Within r2SCAN+rVV10, zinc blende GaN co-doped with 25% Ca and 25% Hf on the cation sites (zero stress, one Ga24Ca12Hf12N48 special quasirandom structure (SQS)) (remark: not checked against measurements) is found to have an energy relative to the wurtzite phase of 106.9 meV per formula unit.
Within PBEsol on r2SCAN geometries, an extra K atom in amorphous Si4O5N2 (Fermi level at mid-gap) (remark: not checked against measurements; a learned potential made the glass) is found to have an energetically favored charge state of 1 e.